First-principles data

1. InGaZnO₄ in the amorphous phase, O atom (bonded to 1 In, 1 Ga and 1 Zn at 1.83 to 2.18 Å), melt-quench model no. 1, without defects: HSE06 on r2SCAN geometries (remark: such values missed their lab check; a learned potential made the glass) C_Q(¹⁷O) 2.87 MHz